{"formula": "pyridine adsorbed on Mo(110), with half a layer of O in threefold hollows (2×1)", "case": "coverage 0.89 × 10¹⁴ cm⁻², molecular state", "xc": "r²SCAN+rVV10", "d_min(N_ads-Mo_surf) [Å]": 2.34, "largest Δd(C-N) on adsorption [Å]": 0.020, "largest Δr(C–C) upon adsorption [Å]": -0.011}